Computed values

Cr(SO4)2 (R3); r2SCAN+U; atomic volume: 12 Å³/atom
UI4Br (P-1); r2SCAN+rVV10; atomic volume: 42 Å³/atom
Hf2CoP2 (P63/mmc); r2SCAN; atomic volume: 15 Å³/atom
CoNi4Ir2 (C2/m); r2SCAN; atomic volume: 12 Å³/atom
Sr3Ga2 (P4/mbm); r2SCAN; atomic volume: 35 Å³/atom
TiNi14Zn (P4/mmm); r2SCAN; atomic volume: 11 Å³/atom
CaLaRhGe2 (C2/m); r2SCAN; atomic volume: 23 Å³/atom
Sr2Zn7In (P-4m2); r2SCAN; atomic volume: 21 Å³/atom
NaCuMgF6 (P312); r2SCAN; atomic volume: 12 Å³/atom
U2Ni12P7 (P-6); r2SCAN; atomic volume: 12 Å³/atom
Sr2CuPdO4 (P4/mmm); r2SCAN; atomic volume: 14 Å³/atom
Ba4(CN2)N2 (Pnma); r2SCAN; atomic volume: 22 Å³/atom
La2Ir3PdGe4 (P-4m2); r2SCAN; atomic volume: 19 Å³/atom
K3TcH8 (I-42m); r2SCAN; atomic volume: 13 Å³/atom
PdTeCl2 (P-1); r2SCAN+rVV10; atomic volume: 24 Å³/atom
La2Cu3Si5 (Ibam); r2SCAN; atomic volume: 17 Å³/atom
TiTaMn2Rh2Al2 (P-4m2); r2SCAN; atomic volume: 14 Å³/atom
BaI2F8 (I-4); r2SCAN; atomic volume: 19 Å³/atom
Sr2PaScAs4 (P2/m); r2SCAN+rVV10; atomic volume: 26 Å³/atom
YPSe2S2 (P-1); r2SCAN+rVV10; atomic volume: 26 Å³/atom
YAuTe2 (Ima2); r2SCAN+rVV10; atomic volume: 27 Å³/atom
YPa4S5 (I4/m); r2SCAN; atomic volume: 21 Å³/atom
Sr5La5CuNi4O20 (P1); r2SCAN+U; atomic volume: 13 Å³/atom
BaSrCmNbO6 (P-1); r2SCAN; atomic volume: 15 Å³/atom